DFT results

1. Sc4SiO8 in C2/m, monoclinic, P = 1.5 GPa: mBJ theoretical Eg (direct) 4.807 eV